Th4GeAsSe2 [P2/m] by r2SCAN+rVV10 => d$_{NN}$(Th–Ge) 2.95 Å, d$_{NN}$(Th–As) 2.97 Å, d$_{NN}$(Th–Se) 3.02 Å
Ba5Ni2 [C2/c] by r2SCAN => d$_{NN}$(Ba–Ni) 3.05 Å
Fe$_4$YGe$_6$ [I$\bar{4}$2m] by r2SCAN => d$_{NN}$(Fe–Ge) 2.29 Å, d$_{NN}$(Y–Ge) 3.07 Å
Sb3Te [R-3m] by r2SCAN+rVV10 => d$_{NN}$(Sb–Sb) 3.06 Å, d$_{NN}$(Sb–Te) 3.15 Å
Sn$_3$Ag$_3$Ca [R$\bar{3}$] by r2SCAN => d$_{NN}$(Ag–Sn) 2.83 Å, d$_{NN}$(Ca–Ag) 3.14 Å
GaAgCa$_4$ [C2/c] by r2SCAN => d$_{NN}$(Ca–Ag) 3.05 Å, d$_{NN}$(Ca–Ga) 3.07 Å
ZnAu$_3$Mg [P2$_1$/m] by r2SCAN => d$_{NN}$(Au–Zn) 2.72 Å, d$_{NN}$(Mg–Au) 2.77 Å
Re$_2$AgTlO$_8$ [C2/m] by r2SCAN+rVV10 => d$_{NN}$(Re–O) 1.73 Å, d$_{NN}$(Ag–O) 2.42 Å, d$_{NN}$(Tl–O) 2.76 Å
Na3HoI6 [C2, monoclinic] by r2SCAN+rVV10 => d$_{NN}$(Ho–I) 3.02 Å, d$_{NN}$(Na–I) 3.14 Å
La5Zn5Ga2 [C2/m] by r2SCAN => d$_{NN}$(Zn–Ga) 2.56 Å, d$_{NN}$(Zn–Zn) 2.67 Å, d$_{NN}$(La–Ga) 3.13 Å, d$_{NN}$(La–Zn) 3.13 Å
Co$_2$MnLa$_2$ [Immm] by r2SCAN => d$_{NN}$(Mn–Co) 2.50 Å, d$_{NN}$(La–Co) 3.00 Å
ordered NaIn$_{0.5}$Ga$_{0.5}$F$_3$ [R3] by r2SCAN => d$_{NN}$(Ga–F) 1.88 Å, d$_{NN}$(Na–F) 2.26 Å, d$_{NN}$(In–F) 2.46 Å